Simulation summary

compound	space group	case	method	result
rhombohedral YBiO3	#148	at a temperature of 300 K	DFT (r2SCAN)	phononic part of the thermal conductivity for heat flow along the crystallographic a axis 3.4 W/m-K; lattice thermal conductivity along the b axis 3.4 W/m-K; c-axis phonon thermal conductivity kph 3.1 W/m-K
HP2-silicon(IV) sulfide	-	at a temperature of 300 K	DFT (r2SCAN)	lattice heat conductivity 3.3 W/m-K; phonon thermal conductivity of the isotopically pure crystal 3.3 W/m-K; phonon thermal conductivity for a grain size of 100 nm 2.3 W/m-K; thermal diffusivity due to phonons 2.2 mm²/s; isochoric volumetric heat capacity 1.48 MJ/(m³ K); specific-heat-weighted anharmonic phonon linewidth in percent of frequency 0.70
tetragonal BeZnSn2As4	#121	at a temperature of 300 K	DFT (r2SCAN)	phononic part of the thermal conductivity for heat flow along the crystallographic a axis 21 W/m-K; lattice thermal conductivity along the b axis 21 W/m-K; c-axis phonon thermal conductivity kph 17 W/m-K
trigonal BaZnBe2(BO3)2F2	#147	at a temperature of 600 K	DFT (r2SCAN)	lattice heat conductivity 2.8 W/m-K; phonon thermal conductivity of the isotopically pure crystal 2.9 W/m-K; phonon thermal conductivity for a grain size of 100 nm 2.5 W/m-K; thermal diffusivity due to phonons 0.81 mm²/s; isochoric volumetric heat capacity 3.51 MJ/(m³ K); specific-heat-weighted anharmonic phonon linewidth in percent of frequency 4.2